K2Sr2W3O12 [P1] was studied in r²SCAN, where its volume per atom equals 18 A^3/atom.